Calculations on CsCuZn$_2$Se$_3$ (P222$_1$) with DFT-HSE06 yield a volume of 26 Å³/atom.
Calculations on CsBCl$_4$ (F$\bar{4}$3m) with DFT-PBE yield a density of 2.22 g/cm³, an energy above competing phases of -64 meV/atom and a cohesive energy of 3.52 eV/atom.
With DFT-r2SCAN, we obtain for Cs3TlICl5 (F-43m) a bulk modulus of 12 GPa.
Calculations on Hf$_2$GeO$_6$ (P2$_1$/c) with DFT-PBE yield an energy of formation of -2.8 eV/atom.